DFT results

[PBEsol] SiGe [P63mc], -4.5% biaxial strain in the (11-20) plane, other dimensions held: elastic strain energy = 60.21 meV atom⁻¹, mean in-plane stress (negative in compression) = -10.81 GPa
[r2SCAN+D3(BJ)] Ti2Sn2S5Se3 [Pm], -1.6% uniaxial strain along [100]: elastic strain energy = 1.726 meV atom⁻¹, longitudinal stress in uniaxial tension (+) or compression (−) = -1.595 GPa
[optB88-vdW] Zn7S4Se3 [R3m], +2.4% biaxial strain in the (0001) plane: elastic strain energy = 9.769 meV atom⁻¹, mean in-plane stress (negative in compression) = 2.886 GPa
[PET-OMat-S+D3(BJ) (machine-learned potential)] AlAsS2Se2 [P-4], +2% uniaxial strain along [110], other dimensions held: elastic strain energy = 0.994 meV atom⁻¹, longitudinal stress in uniaxial tension (+) or compression (−) = 0.606 GPa
[Stillinger-Weber (force field)] Hg2Zn4Se3Te3 [P3m1], +2.25% shear strain between [11-20] and [0001]: elastic strain energy = 0.865 meV atom⁻¹, shear stress = 0.461 GPa
[PET-MAD-S 1.6+D3(BJ) (machine-learned potential)] Sn2SO, atomically thin sheet, +2% biaxial strain in its plane: elastic strain energy = 3.797 meV atom⁻¹, avg. in-plane σ2D (tension > 0) = 0.692 N/m
[PBE] CdInAlO4 [Imma], +3.38% shear strain between [001] and [100]: elastic strain energy = 3.535 meV atom⁻¹, shear stress = 2.647 GPa
[AM05] α2-Ti3Ga, +1.5% uniaxial strain along [11-20], other dimensions held: elastic strain energy = 1.757 meV atom⁻¹, longitudinal stress in uniaxial tension (+) or compression (−) = 2.690 GPa
[SevenNet-0 (machine-learned potential)] Ga2AsBi [P3m1], -2% uniaxial strain along [1-100]: elastic strain energy = 1.234 meV atom⁻¹, longitudinal stress in uniaxial tension (+) or compression (−) = -0.683 GPa
[PET-OMAD-S (machine-learned potential)] TiNbN2 [C2/m], -0.8% uniaxial strain along [100]: elastic strain energy = 0.643 meV atom⁻¹, longitudinal stress in uniaxial tension (+) or compression (−) = -2.555 GPa
[MACE-MPA-0+D3(BJ) (machine-learned potential)] BaSrTi2O6 [Cm], -1% biaxial strain in the (001) plane: elastic strain energy = 1.424 meV atom⁻¹, mean in-plane stress (negative in compression) = -1.295 GPa
[r2SCAN] Ga3AlAs4 [P3m1], +3.6% uniaxial strain along [0001]: elastic strain energy = 13.34 meV atom⁻¹, longitudinal stress in uniaxial tension (+) or compression (−) = 5.193 GPa
[rigid-ion Morse (force field)] B4 MgO, -2.4% uniaxial strain along [1-100], other dimensions held: elastic strain energy = 3.766 meV atom⁻¹, longitudinal stress in uniaxial tension (+) or compression (−) = -4.196 GPa
[PBE+D3(BJ)] HfZrS2Se2 [P-3m1], +3% uniaxial strain along [1-100]: elastic strain energy = 7.460 meV atom⁻¹, longitudinal stress in uniaxial tension (+) or compression (−) = 3.490 GPa
[PBEsol] Co2GeSi [P21], +3% biaxial strain in the (001) plane, other dimensions held: elastic strain energy = 27.19 meV atom⁻¹, mean in-plane stress (negative in compression) = 11.88 GPa
[MACE-MPA-0+D3(BJ) (machine-learned potential)] As2S3 [P-1], -1.5% uniaxial strain along [100] (remark: doubtful: a label or description may not fit the structure that was computed): elastic strain energy = 0.556 meV atom⁻¹, longitudinal stress in uniaxial tension (+) or compression (−) = -0.540 GPa
[PBEsol] Zn5S3SeTe [Imm2], -1.5% biaxial strain in the (001) plane: elastic strain energy = 2.826 meV atom⁻¹, mean in-plane stress (negative in compression) = -1.322 GPa
[PET-OMAD-S (machine-learned potential)] NbWC [P3m1], +1% uniaxial strain along [11-20], other dimensions held: elastic strain energy = 1.555 meV atom⁻¹, longitudinal stress in uniaxial tension (+) or compression (−) = 3.938 GPa
[r2SCAN] Ba2STe [R-3m], +0.75% biaxial strain in the (0001) plane: elastic strain energy = 0.671 meV atom⁻¹, mean in-plane stress (negative in compression) = 0.432 GPa
[MACE-MPA-0+D3(BJ) (machine-learned potential)] PbBr2 [P42/mnm], -0.5% biaxial strain in the (001) plane: elastic strain energy = 0.146 meV atom⁻¹, mean in-plane stress (negative in compression) = -0.122 GPa
[GFN1-xTB (tight binding)] Ga4N3As [P3m1], +1.5% uniaxial strain along [1-100]: elastic strain energy = 1.061 meV atom⁻¹, longitudinal stress in uniaxial tension (+) or compression (−) = 1.484 GPa
[EAM (force field)] L12 PdPt3, +2.4% shear strain between [110] and [001]: elastic strain energy = 2.206 meV atom⁻¹, shear stress = 1.956 GPa
[PBE] Ti5Nb [Pmmm], -1.2% biaxial strain in the (010) plane (remark: doubtful): elastic strain energy = 1.103 meV atom⁻¹
[MACE-MPA-0 (machine-learned potential)] SnGeSi2O8 [Cmmm], -1.6% biaxial strain in the (001) plane: elastic strain energy = 6.366 meV atom⁻¹, mean in-plane stress (negative in compression) = -6.922 GPa
[MACE-MPA-0 (machine-learned potential)] InGaN2 [Cm], -2.25% biaxial strain in the (010) plane, other dimensions held: elastic strain energy = 13.93 meV atom⁻¹, mean in-plane stress (negative in compression) = -7.559 GPa
[PET-OMat-S (machine-learned potential)] SnGeSb4Se8 [Cm], -3% biaxial strain in the (010) plane: elastic strain energy = 9.994 meV atom⁻¹, mean in-plane stress (negative in compression) = -2.039 GPa
[PET-OMat-S (machine-learned potential)] Cd2AsI [R-3m], -2% biaxial strain in the (10-10) plane: elastic strain energy = 3.476 meV atom⁻¹, mean in-plane stress (negative in compression) = -1.085 GPa
[MACE-MPA-0 (machine-learned potential)] Sr2CuTeO6 [I4/m], +1.6% biaxial strain in the (001) plane: elastic strain energy = 2.028 meV atom⁻¹, mean in-plane stress (negative in compression) = 1.292 GPa
[PET-OMat-S (machine-learned potential)] GeSi2O6 [C2], +2.4% uniaxial strain along [100]: elastic strain energy = 1.720 meV atom⁻¹, longitudinal stress in uniaxial tension (+) or compression (−) = 1.685 GPa
[PBEsol] Cd7HgS8 [Cm], +1% biaxial strain in the (010) plane: elastic strain energy = 1.071 meV atom⁻¹, mean in-plane stress (negative in compression) = 0.818 GPa
[PET-OMat-S (machine-learned potential)] SiO2 [P6222], +1.5% uniaxial strain along [1-100]: elastic strain energy = 1.290 meV atom⁻¹, longitudinal stress in uniaxial tension (+) or compression (−) = 1.965 GPa
[GFN1-xTB (tight binding)] SnSi11 [R3], +4.5% biaxial strain in the (0001) plane: elastic strain energy = 44.62 meV atom⁻¹, mean in-plane stress (negative in compression) = 6.301 GPa